Calculations on an O atom (bonded to 2 Si at 1.59 to 1.63 Å with an angle of 132°; 4.3 Å from the defect's centre; 0.9 Å into the amorphous SiO2 from the interface) at an O vacancy (charge -1; spin moment 1 μB; 2.7 Å into the amorphous SiO2 from the interface) in a stack of SiO2 on Si3N4 with HSE06 (remark: one small model of the interface) yield an O IAO charge (ground state) of -0.92 e.

Calculations on an O atom (bonded to 3 Hf at 2.00 to 2.10 Å; 5.9 Å into the amorphous HfO2 from the interface) in a stack of overlayer of HfO$_{2}$ on (001)-oriented InAs terminated by indium atoms with HSE06 (remark: one small model of the interface) yield an O IAO charge (ground state) of -0.75 e.

With HSE06, we obtain for an O atom (bonded to 2 Al at 1.74 to 1.77 Å with an angle of 112°; 4.7 Å into the amorphous Al2O3 from the interface) in a stack of a-ZrO$_{2}$ on a-Al$_{2}$O$_{3}$ (remark: one small model of the interface) an O IAO charge (ground state) of -0.91 e.

With HSE06, we obtain for an O atom (bonded to 2 Ga at 1.84 to 1.85 Å and 1 In at 2.37 Å; 1.9 Å from the defect's centre; 3.8 Å into the amorphous InGaZnO4 from the interface) at a Ga vacancy with added H (charge 0; 2.8 Å into the amorphous InGaZnO4 from the interface) in a stack of a-SiO$_{2}$ on a-InGaZnO$_{4}$ (remark: one small model of the interface; includes a wider rearrangement of the stack) an O IAO charge (ground state) of -0.81 e.